r2SCAN meta-GGA gives Mg4 S1 Te3 (R3m) (remark: without LO-TO splitting) an ω$_{max}$(Γ) of 365 cm⁻¹.